First-principles data

r2SCAN on HSE06 geometries predicts that S incorporated on the O sublattice next to Sc incorporated on the Hf sublattice in baddeleyite-type hafnium dioxide (charge 0, spin 1/2, on the O site with 3 Hf at a mean 2.08 Å, about C1 symmetry, nucleus: O with 2 Hf at 2.04 to 2.07 Å and 1 Sc at 2.25 Å, 2.35 Å from the atom with the most spin) (remark: this charge is never the stable one; in a test radical the isotropic part was over 25% off the all-electron value) has an isotropic ¹⁷O hyperfine coupling a of -67.4 MHz and an axial ¹⁷O hyperfine coupling b (A∥ = a + 2b) of -44.7 MHz.
DD-PBE0 on HSE06 geometries predicts that an O monovacancy next to interstitial H in zircon-type ZrSiO4 (charge 0, spin 1/2, about Cs symmetry, nucleus: O with 1 Si at 1.62 Å and 2 Zr at 2.12 to 2.25 Å, 4.42 Å from the atom with the most spin, mean of 2 alike) (remark: this charge is never the stable one) has an isotropic ¹⁷O hyperfine coupling a of -15.7 MHz, an axial ¹⁷O hyperfine coupling b (A∥ = a + 2b) of -1.75 MHz and a net spin on the atom (in its Voronoi cell) of 0.011 electrons.
PBEsol on HSE06 geometries predicts that Mg incorporated on the Hf sublattice next to Ti incorporated on the Hf sublattice in ordered Hf0.5Zr0.5O2 in No. 7 (polar orthorhombic phase, Hf and Zr in alternate (001) planes, charge -1, spin 1/2, about C1 symmetry, nucleus: O with 1 Ti at 1.78 Å, 1 Zr at 2.22 Å and 1 Mg at 2.34 Å, 2.71 Å from the atom with the most spin) (remark: this charge is never the stable one) has an isotropic ¹⁷O hyperfine coupling a of -4.37 MHz, an axial ¹⁷O hyperfine coupling b (A∥ = a + 2b) of -9.33 MHz, a quadrupole coupling eQVzz/h of ¹⁷O of -0.29 MHz and a net spin on the atom (in its Voronoi cell) of 0.059 electrons.
r2SCAN on HSE06 geometries gives Au on Al's site in alpha-Al2O3 in R-3c (charge 0, spin 1, about C3 symmetry, nucleus: O with 4 Al at 1.85 to 1.97 Å, 4.75 Å from the atom with the most spin, mean of 3 alike) (remark: in a test radical the isotropic part was over 25% off the all-electron value) an isotropic ¹⁷O hyperfine coupling a of -2.18 MHz and an axial ¹⁷O hyperfine coupling b (A∥ = a + 2b) of -0.99 MHz.
r2SCAN on HSE06 geometries gives Ca incorporated on the Y sublattice next to Hf incorporated on the Y sublattice in cubic yttrium(III) oxide (charge +1, spin 1/2, on the Y site with 6 O at a mean 2.28 Å and the Y site with 6 O at a mean 2.28 Å, about C1 symmetry, nucleus: O with 4 Y at 2.25 to 2.33 Å, 2.85 Å from the atom with the most spin) (remark: in a test radical the isotropic part was over 25% off the all-electron value) an isotropic ¹⁷O hyperfine coupling a of -10.8 MHz and an axial ¹⁷O hyperfine coupling b (A∥ = a + 2b) of -13.4 MHz.
DD-PBE0 on HSE06 geometries gives Sc incorporated on the Mg sublattice next to a Mg monovacancy in magnesium monoxide (MgO) (charge 0, spin 1/2, about Cs symmetry, nucleus: O with 5 Mg at 2.00 to 2.06 Å, 3.06 Å from the atom with the most spin) (remark: HSE06, which gave the structure, may spread the hole too far) an isotropic ¹⁷O hyperfine coupling a of -3.50 MHz, an axial ¹⁷O hyperfine coupling b (A∥ = a + 2b) of -4.25 MHz, a quadrupole coupling eQVzz/h of ¹⁷O of 1.15 MHz and a net spin on the atom (in its Voronoi cell) of 0.023 electrons.
r2SCAN on HSE06 geometries predicts that C incorporated on the O sublattice next to N incorporated on the O sublattice in monoclinic zirconium oxide in No. 14 (charge 0, spin 1/2, on the O site with 4 Zr at a mean 2.21 Å and the O site with 3 Zr at a mean 2.09 Å, about C1 symmetry, nucleus: O with 3 Zr at 2.06 to 2.14 Å, 4.95 Å from the atom with the most spin) (remark: this charge is never the stable one; in a test radical the isotropic part was over 25% off the all-electron value) has an isotropic ¹⁷O hyperfine coupling a of -11.3 MHz and an axial ¹⁷O hyperfine coupling b (A∥ = a + 2b) of -1.70 MHz.
HSE06 gives Al on Ge's site next to F on O's site in α-quartz GeO2 in P3121 (charge +1, spin 1/2, about C1 symmetry, nucleus: O with 1 Al at 1.69 Å and 1 Ge at 1.73 Å, 2.76 Å from the atom with the most spin) (remark: HSE06, which gave the structure, may spread the hole too far) an isotropic ¹⁷O hyperfine coupling a of -10.3 MHz, an axial ¹⁷O hyperfine coupling b (A∥ = a + 2b) of -14.9 MHz, a quadrupole coupling eQVzz/h of ¹⁷O of -5.37 MHz, a field-gradient asymmetry η of 0.12, a net spin on the atom (in its Voronoi cell) of 0.087 electrons and a net s spin on the atom (in its PAW sphere) of 0.002 electrons.
HSE06 predicts that F incorporated on the O sublattice next to Ti incorporated on the Hf sublattice in hafnium(IV) silicate (HfSiO4) in No. 141 (charge -1, spin 1, about Cs symmetry, nucleus: O with 1 Si at 1.60 Å, 1 Ti at 2.11 Å and 1 Hf at 2.13 Å, 2.11 Å from the atom with the most spin) has an isotropic ¹⁷O hyperfine coupling a of 5.31 MHz, an axial ¹⁷O hyperfine coupling b (A∥ = a + 2b) of -0.18 MHz, a quadrupole coupling eQVzz/h of ¹⁷O of -2.62 MHz, a field-gradient asymmetry η of 0.69, a net spin on the atom (in its Voronoi cell) of 0.041 electrons and a net s spin on the atom (in its PAW sphere) of -0.001 electrons.
DD-PBE0 on HSE06 geometries gives Zr incorporated on the Si sublattice next to an O self-interstitial in α-quartz silicon(IV) oxide in No. 154 (charge -1, spin 1/2, about C1 symmetry, nucleus: O with 1 Si at 1.68 Å and 1 Zr at 2.05 Å, part of the defect, 2.04 Å from the atom with the most spin) an isotropic ¹⁷O hyperfine coupling a of -32.7 MHz, an axial ¹⁷O hyperfine coupling b (A∥ = a + 2b) of -72.1 MHz, a quadrupole coupling eQVzz/h of ¹⁷O of -4.74 MHz and a net spin on the atom (in its Voronoi cell) of 0.413 electrons.
HSE06 predicts that Ni on La's site in hexagonal La2O3 in P-3m1 (charge 0, spin 3/2, about C3v symmetry, nucleus: O with 1 Ni at 1.94 Å and 3 La at 2.35 Å, 1.94 Å from the atom with the most spin) has an isotropic ¹⁷O hyperfine coupling a of -17.4 MHz, an axial ¹⁷O hyperfine coupling b (A∥ = a + 2b) of -8.30 MHz, a quadrupole coupling eQVzz/h of ¹⁷O of -4.12 MHz, a field-gradient asymmetry η of 0.00, a net spin on the atom (in its Voronoi cell) of 0.162 electrons and a net s spin on the atom (in its PAW sphere) of 0.007 electrons.
r2SCAN on HSE06 geometries predicts that Co incorporated on the Ti sublattice in rutile (titanium(IV) oxide) (charge +2, spin 3/2, about Cs symmetry, nucleus: O with 1 Co at 1.83 Å and 2 Ti at 2.17 to 2.20 Å, with the most spin, mean of 2 alike) (remark: a lower, rearranged state exists; in a test radical the isotropic part was over 25% off the all-electron value) has an isotropic ¹⁷O hyperfine coupling a of -26.7 MHz and an axial ¹⁷O hyperfine coupling b (A∥ = a + 2b) of -33.0 MHz.
HSE06 gives Li incorporated on the Ga sublattice next to an O monovacancy in beta-gallia in No. 12 (charge -1, spin 1/2, on the O site with 3 Ga at a mean 1.91 Å and the Ga site with 6 O at a mean 2.00 Å, about C1 symmetry, nucleus: O with 3 Ga at 1.84 to 1.94 Å, 1.86 Å from the atom with the most spin) (remark: this charge is never the stable one) an isotropic ¹⁷O hyperfine coupling a of -57.3 MHz, an axial ¹⁷O hyperfine coupling b (A∥ = a + 2b) of -11.8 MHz, a quadrupole coupling eQVzz/h of ¹⁷O of 6.67 MHz, a field-gradient asymmetry η of 0.11, a net spin on the atom (in its Voronoi cell) of 0.071 electrons and a net s spin on the atom (in its PAW sphere) of 0.007 electrons.
PBEsol on HSE06 geometries predicts that Cr on Zn's site in wurtzite ZnO in P63mc (charge +1, spin 3/2, about Cs symmetry, nucleus: O with 1 Cr at 1.91 Å and 3 Zn at 1.99 to 2.04 Å, 1.91 Å from the atom with the most spin, mean of 2 alike) has an isotropic ¹⁷O hyperfine coupling a of -9.69 MHz, an axial ¹⁷O hyperfine coupling b (A∥ = a + 2b) of -1.51 MHz, a quadrupole coupling eQVzz/h of ¹⁷O of 0.55 MHz and a net spin on the atom (in its Voronoi cell) of 0.046 electrons.
PBEsol on HSE06 geometries predicts that Ag incorporated on the Ti sublattice in tetragonal strontium titanium oxide in No. 140 (charge -1, spin 1, about C1 symmetry, nucleus: O with 2 Ti at 1.93 to 1.98 Å and 2 Sr at 2.61 to 2.67 Å, 5.85 Å from the atom with the most spin, mean of 2 alike) (remark: some of the distortion may be the host's own) has an isotropic ¹⁷O hyperfine coupling a of -3.14 MHz, an axial ¹⁷O hyperfine coupling b (A∥ = a + 2b) of -1.27 MHz, a quadrupole coupling eQVzz/h of ¹⁷O of -0.64 MHz and a net spin on the atom (in its Voronoi cell) of 0.016 electrons.
PBEsol on HSE06 geometries gives As incorporated on the O sublattice in bixbyite indium sesquioxide (charge +2, spin 1/2, about C1 symmetry, nucleus: O with 1 As at 1.79 Å and 2 In at 2.23 to 2.24 Å, 1.79 Å from the atom with the most spin) (remark: this charge is never the stable one) an isotropic ¹⁷O hyperfine coupling a of -5.10 MHz, an axial ¹⁷O hyperfine coupling b (A∥ = a + 2b) of -14.3 MHz, a quadrupole coupling eQVzz/h of ¹⁷O of -6.38 MHz and a net spin on the atom (in its Voronoi cell) of 0.083 electrons.